Simulation summary

Task: estimate the DFT-r2SCAN result for ZrTaMn<sub>2</sub> intermetallic (P4/mmm, tetragonal).
Answer: reflectivity for light of wavelength 450 nm 56 %, reflectivity for light of wavelength 550 nm 56 %, reflectivity for light of wavelength 633 nm 54 % and reflectivity for light of wavelength 650 nm 53 %